formula; system; method; remark; grafting energy per additional molecule between grafting densities of 3.94 and 4.51 nm⁻² (negative = favourable) [eV]; grafting energy per additional molecule between grafting densities of 4.51 and 5.26 nm⁻² (negative = favourable) [eV]
bare Cu(100); ordered monolayer of the thiol C12H10S (R-SH → RS* + ½ H2, R = biphenyl-4-yl); optB88-vdW on rev-vdW-DF2 geometries; "not checked against measurements; without the metal adatoms that real thiolates bind; a small difference, which magnifies errors"; -2.5; -1.1